{"formula": "CuCo₂", "sg": "P6̄m2", "xc": "r2SCAN", "average DOS within approximately ±0.4 eV of the Fermi level [states/eV per atom]": 0.673, "DOS spin polarization near EF [%]": -58.86, "largest local spin magnetic moment μ_spin [μB]": 1.862}